Compound, Space group, Method, Elongation of the crystal's equilibrium form, Flatness of the equilibrium crystal habit, Relative area of the most exposed facet family in the Wulff construction [%], Mean surface energy of the equilibrium morphology [J/m2], Nanoparticle formation energy (size 5 nm) [eV per atom], Equilibrium crystal shape (ECS) sphericity Ψ
GaMoF6, R-3, r2SCAN+U, 1.09, 1, 55, 0.89, -2.769, 0.91